Simulation summary

According to r2SCAN+D3(BJ), a Ba-for-Sr substitution (BaSr) (next to 6 P and 8 Pd) in Sr2Pd3P3 in Immm (1 in 8) has a density of electronic states g(E) within roughly 0.4 eV on either side of the Fermi level of 0.346 states/eV per atom. According to GGA-PBEsol, LaIrGe2Si in I4mm has a density of electronic states g(E) within roughly 0.4 eV on either side of the Fermi level of 0.322 states/eV per atom. According to GGA-PBEsol, a Cr-for-Ti substitution (CrTi) in Ti2AlC MAX phase in P6_3/mmc (1 in 16) has a density of electronic states g(E) within roughly 0.4 eV on either side of the Fermi level of 0.421 states/eV per atom. At the MS-PBEl level, a Pb-for-Bi substitution (PbBi) in YbAgBi in P6_3mc (1 in 12) (remark: doubtful) shows a density of electronic states g(E) within roughly 0.4 eV on either side of the Fermi level of 0.116 states/eV per atom. According to GGA-PBEsol, neutral Ta on the As site (Ta_As) (next to 4 As, 4 Ta and 1 V) in TaVSi2As2 in P4mm (24-atom cell) has a density of electronic states g(E) within roughly 0.4 eV on either side of the Fermi level of 0.349 states/eV per atom. According to r²SCAN, a neutral Mo-on-Nb antisite in NbMo6 in R-3 (35-atom cell) has a density of electronic states g(E) within roughly 0.4 eV on either side of the Fermi level of 0.538 states/eV per atom. According to HSE06, a neutral W vacancy (VW) (site 1 of 2) in TaW2CrN4 in P1 (32-atom cell) has a density of electronic states g(E) within roughly 0.4 eV on either side of the Fermi level of 0.173 states/eV per atom, a spin polarisation near the Fermi level of -12.66 %, a total spin moment ms of the cell of 0.303 μB and a largest single-site spin moment (m_max) of 2.554 μB. According to r²SCAN, P substituting for O (next to 3 Hf and 3 Zr) in Hf3Zr9O4 in R32 (1 in 8) has a density of electronic states g(E) within roughly 0.4 eV on either side of the Fermi level of 0.550 states/eV per atom. According to r2SCAN+rVV10, Mn2ZnC in P6_3/mmc has a density of electronic states g(E) within roughly 0.4 eV on either side of the Fermi level of 0.400 states/eV per atom, a spin polarisation near the Fermi level of -35.05 % and a largest single-site spin moment (m_max) of 2.538 μB. According to r²SCAN, Cu2AlS3 in Cm has a density of electronic states g(E) within roughly 0.4 eV on either side of the Fermi level of 0.532 states/eV per atom. According to GGA-PBEsol, Al substituting for Co in ZrCo2Zn in Fm-3m (1 in 16) has a density of electronic states g(E) within roughly 0.4 eV on either side of the Fermi level of 0.609 states/eV per atom. According to HSE06+D3(BJ), a neutral Ta vacancy (VTa) in TaSn2S3Se3 in P3m1 (36-atom cell) has a density of electronic states g(E) within roughly 0.4 eV on either side of the Fermi level of 0.115 states/eV per atom. At the r2SCAN+rVV10 level, a neutral Ga-on-Mn antisite in MnCo3Ga2 in Cmmm (24-atom cell) shows a density of electronic states g(E) within roughly 0.4 eV on either side of the Fermi level of 0.632 states/eV per atom, a spin polarisation near the Fermi level of 2.87 %, a total spin moment ms of the cell of 17.77 μB and a largest single-site spin moment (m_max) of 3.393 μB. At the HSE06 level, a neutral Mg vacancy (VMg) (11-fold site) in BaMg6Ga4 in P-6m2 (33-atom cell) shows a density of electronic states g(E) within roughly 0.4 eV on either side of the Fermi level of 0.290 states/eV per atom. According to rVV10, a neutral S vacancy (VS) (site 1 of 4) in Zr2NbMoS8 in Imm2 (24-atom cell) has a density of electronic states g(E) within roughly 0.4 eV on either side of the Fermi level of 0.476 states/eV per atom. According to HSE06, a neutral Sn vacancy (VSn) in ordered RuGe0.5Sn0.5 in P4/mmm (32-atom cell) has a density of electronic states g(E) within roughly 0.4 eV on either side of the Fermi level of 0.236 states/eV per atom. According to HSE06, WAl5 in P6_322 has a density of electronic states g(E) within roughly 0.4 eV on either side of the Fermi level of 0.147 states/eV per atom. According to r2SCAN+D3(BJ)-ATM, a neutral Ag interstitial in MgY4Ag5 in P4/mmm (40-atom cell) has a density of electronic states g(E) within roughly 0.4 eV on either side of the Fermi level of 0.608 states/eV per atom. At the OFR2 level, a neutral Ta vacancy (VTa) in Ti2TaC2N in P-3m1 (24-atom cell) shows a density of electronic states g(E) within roughly 0.4 eV on either side of the Fermi level of 0.215 states/eV per atom. According to HSE06, a neutral Sb vacancy (VSb) in La5Sb3Br in P6_3/mcm (36-atom cell) has a density of electronic states g(E) within roughly 0.4 eV on either side of the Fermi level of 0.658 states/eV per atom. According to r2SCAN+SOC, Ag substituting for Sn in A15 Nb3Sn in Pm-3n (1 in 8) has a density of electronic states g(E) within roughly 0.4 eV on either side of the Fermi level of 1.091 states/eV per atom. At the r²SCAN level, a neutral Al vacancy (VAl) in Y4AlSe2 in P2_1/m (28-atom cell) shows a density of electronic states g(E) within roughly 0.4 eV on either side of the Fermi level of 0.700 states/eV per atom. At the mBEEF level, a neutral Te vacancy (VTe) (site 2 of 3) in Y6GaTe5 in C2/m (36-atom cell) shows a density of electronic states g(E) within roughly 0.4 eV on either side of the Fermi level of 0.453 states/eV per atom. According to HSE12s, neutral Mn on the Pt site (MnPt) in MnIrPt2 in P4/mmm (32-atom cell) has a density of electronic states g(E) within roughly 0.4 eV on either side of the Fermi level of 0.524 states/eV per atom, a spin polarisation near the Fermi level of 5.41 %, a total spin moment ms of the cell of 2.848 μB and a largest single-site spin moment (m_max) of 4.463 μB. At the SOGGA level, an As-for-Sn substitution (AsSn) in CaLa2SnN in P2/m (1 in 6) shows a density of electronic states g(E) within roughly 0.4 eV on either side of the Fermi level of 0.527 states/eV per atom. According to AM05, a Pt-for-Rh substitution (PtRh) in CrRh3 in Pm-3m (16.7% Pt) has a density of electronic states g(E) within roughly 0.4 eV on either side of the Fermi level of 0.991 states/eV per atom, a spin polarisation near the Fermi level of 39.17 %, a total spin moment ms of the cell of 2.799 μB and a largest single-site spin moment (m_max) of 1.859 μB. At the HSE06 level, La2AuAl7 in C222 shows a density of electronic states g(E) within roughly 0.4 eV on either side of the Fermi level of 0.271 states/eV per atom. According to BEEF-vdW, neutral Co on the Ir site (CoIr) in MoIr2Co in Cmcm (32-atom cell) has a density of electronic states g(E) within roughly 0.4 eV on either side of the Fermi level of 0.849 states/eV per atom, a spin polarisation near the Fermi level of 5.69 %, a total spin moment ms of the cell of 4.659 μB and a largest single-site spin moment (m_max) of 1.081 μB. According to HSE06, As substituting for Ge in Y3Al4Ge2 in P31m (1 in 6) has a density of electronic states g(E) within roughly 0.4 eV on either side of the Fermi level of 0.332 states/eV per atom. At the r2SCAN+rVV10 level, Ti substituting for Ta in D022 TaPd3 in I4/mmm (1 in 9) shows a density of electronic states g(E) within roughly 0.4 eV on either side of the Fermi level of 0.368 states/eV per atom. According to optB88-vdW, neutral Ru on the Y site (RuY) in Y2RuNi3Ga4 in P-4m2 (30-atom cell) has a density of electronic states g(E) within roughly 0.4 eV on either side of the Fermi level of 0.581 states/eV per atom. At the mBEEF level, NbAlF5 in C2/m (remark: doubtful: the average over energy may be far from the value at the Fermi level itself, and can even change the other way) shows a density of electronic states g(E) within roughly 0.4 eV on either side of the Fermi level of 0.749 states/eV per atom.